Crystal, Space group, System, Functional, Remark, Result
MnAl2SeS3, P1, -, r2SCAN, -, F_vib including zero-point energy at 50 K 45 meV per atom; F_vib including zero-point energy at 100 K 43 meV per atom; F_vib including zero-point energy at 200 K 28 meV per atom; F_vib including zero-point energy at 298 K 5 meV per atom; F_vib including zero-point energy at 600 K -108 meV per atom; F_vib including zero-point energy at 1000 K -315 meV per atom
spinel Y2CdS4, Fd-3m, at 300 K, r2SCAN+rVV10, -, median phonon MFP for thermal transport 130 nm; median speed of heat-carrying phonons 2.3 km s⁻¹; median lifetime of heat-carrying phonons 56 ps
TiPb₃O₆, Cmc2₁, conduction-band electrons, r2SCAN with spin–orbit coupling, -, thermopower at 900 K for a doping level of 1e+18 cm⁻³ -628 μV/K; thermopower at 900 K for a doping level of 1e+19 cm⁻³ -437 μV/K; thermopower at 900 K for a doping level of 1e+20 cm⁻³ -247 μV/K; thermopower at 900 K for a doping level of 1e+21 cm⁻³ -86 μV/K
AuLaSb₂, P4/nmm, -, r2SCAN, -, "resistivity temperature coefficient α at 300 K 0.34 % per K; electrical resistivity at 77 K 7.7 uOhm cm; resistivity of a 8 nm nanowire along the most favorable of the three axes at 300 K 49 uOhm cm; current-weighted carrier mean free path ℓ (300 K) 7.8 nm; transport relaxation time τtr (Drude model, 300 K) 6.7 fs; electronic heat conductivity λe at 300 K by the Wiedemann–Franz–Lorenz law 21 W/mK"
YKSiS₄, P2₁, -, r2SCAN, -, square root of the per-axis mean-square displacement (MSD) of K at 298 K 0.172 Å; square root of the per-axis mean-square displacement (MSD) of Y at 298 K 0.105 Å; square root of the per-axis mean-square displacement (MSD) of Si at 298 K 0.102 Å; square root of the per-axis mean-square displacement (MSD) of S at 298 K 0.115 Å
Sr2AgAuO4, C2/m, at 600 K, r2SCAN, -, lattice thermal conductivity 2.9 W/mK; lattice thermal conductivity κl in the absence of isotopic disorder 2.9 W/mK; lattice thermal conductivity of a polycrystal with 100 nm grains 2.3 W/mK; lattice heat diffusivity 1.1 mm²/s; CV 2.54 MJ/(m³ K); heat-capacity-weighted relative anharmonic linewidth (% of phonon frequency) 5.0
Al₂GeS, I4̄2d, -, HSE06 with spin–orbit coupling, -, intrinsic Seebeck coefficient along the a axis at 900 K -568 μV/K; undoped c-axis Seebeck coefficient at 900 K -487 μV/K
γ-NiZrH₃, -, -, r2SCAN with spin–orbit coupling, "The undoped crystal's own electrons and holes change the coefficient by 10 μV/K or more up to 10²¹ per cm³ at 300 K, up to 10²¹ at 600 K and up to 10²¹ at 900 K, and the second set's often at heavier doping and lower temperature too. Those values hang on the overlap, and on giving electrons and holes the same relaxation time. r2SCAN can close a real gap", intrinsic Seebeck coefficient at 300 K 1 μV/K; intrinsic Seebeck coefficient at 600 K 2 μV/K; intrinsic Seebeck coefficient at 900 K 4 μV/K